When a Ga atom (bonded to 5 O; 3.79 Å from the defect) at an O vacancy holding one H (charge +1; as H on metal; the missing O was bonded to 3 Ga; nearest metals Ga at 1.8 Å, Ga at 2.2 Å, Ga at 2.3 Å, Ga at 3.1 Å and Ga at 3.6 Å) in amorphous Ga2O3 is calculated with LAK on r²SCAN geometries (remark: such values missed their lab check; a learned potential made the glass), the nuclear quadrupole coupling constant C_Q of ⁷¹Ga is 11.8 MHz.